Simulation summary

HSE06 gives a pair made of a N dopant on an O site and a N dopant on an O site in A-type lanthanum sesquioxide (charge +1, spin 1/2, on the O site with 6 La at a mean 2.73 Å and the O site with 4 La at a mean 2.39 Å, about Cs symmetry, nucleus: La with 6 O at 2.35 to 2.78 Å and 1 N at 2.65 Å, 2.65 Å from the atom with the most spin) (remark: this charge is never the stable one; the isotropic part lacks core polarization) a ¹³⁹La Fermi contact hyperfine coupling of 59.9 MHz and a ¹³⁹La dipolar hyperfine term A$_{dip}$ (A∥ = A$_{iso}$ + 2A_dip) of 13.5 MHz.